DFT results

compound  space group  functional  density of electronic states g(E) within roughly 0.4 eV on either side of the Fermi level [states/eV per atom]
1T-TiSe2  P-3m1  HSE06+D3(BJ)  0.152